At the LAK level, ordered W<sub>0.5</sub>Mo<sub>0.5</sub> (Cmmm) (+0.75% biaxial strain parallel to (010)) shows a V/N of 17 Å3/atom. According to GFN1-xTB (tight binding), beta-Si<sub>3</sub>N<sub>4</sub> (P6<sub>3</sub>/m) (-1.5% biaxial strain parallel to (0001)) has a harmonic mean of the directional hole effective masses of 1.635 m0, an energy difference ΔE with respect to the unstrained lattice of 6.605 meV/atom and a mean in-plane stress (negative in compression) of -6.306 GPa. At the DFT-PBEsol level, LiInPtSn (F-43m) shows a mass per unit volume of 10.16 g/cc, an average nearest-neighbor distance of 2.849 Å, a cell length a of 6.579 Å and an average In-site bond length (8 nearest neighbors) of 2.849 Å. At the MACE-MPA-0 (machine-learned potential) level, PbGe4 (I-4m2) (remark: without LO-TO splitting) shows a top zone-centre optical mode of 241 cm⁻¹. According to SevenNet-0 (machine-learned potential), Hf<sub>2</sub>N<sub>2</sub>Te (P-3m1) has a G<sub>VRH</sub> of 50.41 GPa, a Hill-averaged Young's modulus of 135.6 GPa, a second-order elastic constant C<sub>11</sub> of 215.0 GPa, a second-order elastic constant C<sub>12</sub> of 132.4 GPa, a second-order elastic constant C<sub>13</sub> of 102.4 GPa and a second-order elastic constant C<sub>33</sub> of 213.7 GPa. At the DFT-r2SCAN level, MgSiO3 (R32) shows an effective mass of electrons of 0.38 m0. At the DFT-PBE level, HfSnSi2O8 (I-4m2) shows a cell length a of 6.608 Å, a cell length c of 6.055 Å, a mass per unit volume of 6.046 g/cc, an average nearest-neighbor distance of 1.724 Å, a minimum first-shell distance around Si of 1.642 Å and a distance from Si to its farthest first-shell neighbor of 1.645 Å. At the r2SCAN+D3(BJ) level, NaYZr2O6 (Amm2) (at 3 GPa) shows an effective mass of electrons of 0.51 m0. According to DFT-PBE, TiTaMo<sub>6</sub> (P4/mmm) (uniaxially strained by +1% along [100]) has an average DOS within approximately ±0.2 eV of the Fermi level of 0.585 states/eV per atom, an energy difference ΔE with respect to the unstrained lattice of 0.968 meV/atom and a uniaxial stress (+ tensile, − compressive) of 2.202 GPa. At the GFN1-xTB (tight binding) level, NbWS<sub>3</sub>Se (P3m1) shows a V/N of 17 Å3/atom. According to DFT (LDA), a two-dimensional structure of ordered Cd<sub>0.5</sub>Zn<sub>0.5</sub>Cl<sub>2</sub> (both in-plane lattice constants changed by +3.6%) has a calculated bandgap of 3.9 eV. According to revPBE, TaNb (P4/nmm) (P4/nmm order with 25% unlike pairs) has an average DOS within approximately ±0.4 eV of the Fermi level of 1.362 states/eV per atom.